Simulation summary

formula  symmetry  theory  remark  result  experimental value
Sm2Mo2O7  I41/a, no. 88  r2SCAN+U and HSE06  -  optical dielectric constant 5.98; ε_0 − ε_∞ 21.3; refractive index n 2.45; birefringence 0.011; below-bandgap Fresnel reflectance 0.176; optical polarizability 21.1 Å³ per formula unit  -
BaMnIrO6  P312, no. 149  HSE  -  optical dielectric constant 5.74; refractive index n 2.40; birefringence 0.694; below-bandgap Fresnel reflectance 0.169; optical polarizability 19.0 Å³ per formula unit  -
Mg3Zr2TiN6  C2/m, no. 12  HSE  -  optical dielectric constant 7.63; refractive index n 2.76; birefringence 0.453; below-bandgap Fresnel reflectance 0.219; optical polarizability 21.6 Å³ per formula unit  -
Cu2O  Pn-3m  HSE  -  optical dielectric constant 6.40; refractive index n 2.53; birefringence 0.000; below-bandgap Fresnel reflectance 0.188; optical polarizability 5.87 Å³ per formula unit  electronic permittivity 6.25, refractive index 2.849 (cuprite, 298 K, red light)
Rb2Li5B7O14  Ama2, no. 40  HSE  -  optical dielectric constant 2.40; refractive index n 1.55; birefringence 0.023; below-bandgap Fresnel reflectance 0.046; optical polarizability 23.2 Å³ per formula unit  -
ZrTiO4  P2/c, no. 13  r²SCAN  -  optical dielectric constant 5.66; ε_0 − ε_∞ 22.9; refractive index n 2.38; birefringence 0.164; below-bandgap Fresnel reflectance 0.167; optical polarizability 9.24 Å³ per formula unit  ZrTiO4 (Pbcn): refractive index 2.2 (film, at 500 nm)
MgCd4O5  I4/mmm, no. 139  r²SCAN  has imaginary modes  optical dielectric constant 5.19; refractive index n 2.28; birefringence 0.039; below-bandgap Fresnel reflectance 0.152; optical polarizability 17.3 Å³ per formula unit; highest longitudinal-optic (LO) polar mode frequency 613 cm-1  -
La3Bi5O12  I-43m, no. 217  HSE  -  optical dielectric constant 4.46; refractive index n 2.11; birefringence 0.000; below-bandgap Fresnel reflectance 0.128; optical polarizability 46.8 Å³ per formula unit  -